DFT results

The reaction Ga-O-H* + Zr(NMe2)4 → Ga-O-Zr(NMe2)3* + HNMe2 (next cycle's ligand exchange; following O-H* + GaMe3 → O-GaMe2* + CH4 and then O-GaMe2* + H2O → O-GaMe(OH)* + CH4 and then O-GaMe(OH)* + H2O → O-Ga(OH)2* + CH4; the grafted Ga is bonded to one O and one OH of the surface) on (101) face of α-cristobalite (SiO$_{2}$) bearing 4.9 single silanols (≡Si–OH) per square nanometre (1.63 nm² cell) was studied in HSE06-D3(BJ)//r²SCAN+rVV10 (remark: r2SCAN+rVV10 missed its lab check on barriers; a lower path may exist; other bonds change too; the starting surface has a lower form), where its activation energy E$_{a}$ measured from the adsorbed state equals 0.62 eV, its ΔE‡ relative to separated reactants equals -1.79 eV, its E(TS) − E(adsorbed products) equals 1.33 eV and its overall barrier for reaction and desorption, taken as the largest uphill energy difference from any earlier to any later state equals 1.74 eV.